[LAK on r²SCAN geometries] amorphous InGaZnO4 cooled from the melt at 270 K/ps, O atom (bonded to 1 In, 1 Ga and 1 Zn; 3.40 Å from the defect) at an O vacancy holding two H (charge +2; as one H on metal and a hydroxyl; the missing O was bonded to 2 In and 1 Ga; nearest metals Ga at 1.8 Å, In at 2.4 Å, Zn at 2.9 Å, In at 3.0 Å and In at 3.7 Å) (remark: such values missed their lab check; a learned potential made the glass; the sign means little, as η is near 1): ¹⁷O C_Q = 3.85 MHz